Ac2IrO6 [P21/c] by r²SCAN shifted to the HSE06 gap -> calculated absorption onset energy minus bandgap 0.15 eV, direct-transition absorption onset at α = 10 × 10⁴ cm⁻¹ 2.25 eV, linear absorption coefficient (direct transitions, 589 nm) 0.67 per μm, ideal solar conversion efficiency of a 0.5 micron thick PV cell without phonon-assisted absorption 18.8 %